DFT results

1. Si(111)–SiO2 interface, Si atom (bonded to 4 O at 1.59 to 1.65 Å; 4.0 Å from the defect's centre; 2.2 Å into the amorphous SiO2 from the interface) at an O dangling bond (backed by one Si) (charge +1; 4.2 Å into the amorphous SiO2 from the interface) in a stack: r2SCAN ΔSCF on HSE06 geometries (remark: atoms' shifts narrowly missed their lab check; one small model of the interface; atoms move off their sites; the defect has rebonded away from its first site; a final state kept from drawing electrons into an empty level; the frozen core made Si's shifts 12% too large in test molecules; not converged with the cell's size) core-level Si 2p binding-energy shift (relative to the same atom without the defect) 0.40 eV